* tetragonal BiAlPt2Hf2 in I-42d, no. 122: r2SCAN size of the Al NMR quadrupolar coupling CQ 0.767 MHz, highest ν_NQR(Al) 0.230 MHz, electric field gradient Vzz at Bi 2.52 ×10²¹ V/m², asymmetry parameter η of the Bi EFG tensor 0.00, size of the Bi NMR quadrupolar coupling CQ 25.7 MHz, highest ν_NQR(Bi) 4.28 MHz